Within DFT-r2SCAN, ZrTi3Sb2P2 (P3m1) is found to have a wavelength (dip in reflectance) of 530 nm and a reflectance (dip in reflectance) of 45 %.

monoclinic GaY4PTe2 (P2/m) was studied in r²SCAN+rVV10, where its wavelength (dip in reflectance) equals 600 nm and its reflectance (dip in reflectance) equals 30 %.

hexagonal Pd2La2GeP (P-6m2) was studied in DFT-r2SCAN, where its wavelength (dip in reflectance) equals 520 nm and its reflectance (dip in reflectance) equals 34 %.

tetragonal Pt2Mo (I4/mmm) was studied in DFT-r2SCAN, where its wavelength (dip in reflectance) equals 450 nm and its reflectance (dip in reflectance) equals 57 %.

Zn2Ga3Al4 (C2/m) was studied in DFT-r2SCAN, where its wavelength (dip in reflectance) equals 740 nm and its reflectance (dip in reflectance) equals 86 %.

Within DFT-r2SCAN, hexagonal Ni2CaH6 (P6/mmm) is found to have a wavelength (dip in reflectance) of 470 nm and a reflectance (dip in reflectance) of 12 %.

tetragonal Al3GaAg4La2 (P-4m2) was studied in DFT-r2SCAN, where its wavelength (dip in reflectance) equals 390 nm and its reflectance (dip in reflectance) equals 35 %.

rhombohedral WTa6 (R-3) was studied in DFT-r2SCAN, where its wavelength (dip in reflectance) equals 560 nm and its reflectance (dip in reflectance) equals 43 %.